With GGA-PBE, we obtain for the (1 0 0) Sr₂MgB₂O₆ surface [C2/m] (slab thickness = 12.0 Å) an E_vac − E_VBM of 4.40 eV. With GGA-PBEsol, we obtain for the (0 0 1) Cr₂TiS₄ surface [C2/m] (slab thickness = 5.3 Å) a γ_surf of 0.40 J m-2. With GGA-PBEsol, we obtain for a (001)-cut slab of FeB (thickness ~8 Å, Mn replacing the outermost Fe atoms) an E_vac − EF of 4.69 eV. Calculations on Ge₂BiSbTe₂Se₃ [Cm] with GGA-PBEsol yield a crystal density of 6.403 g/cm3, a ⟨dNN⟩ of 2.710 Å, a unit cell dimension a of 13.06 Å, a lattice constant b of 5.762 Å, a c-axis lattice parameter of 9.303 Å and a cell angle beta (conventional cell) of 134.2 °.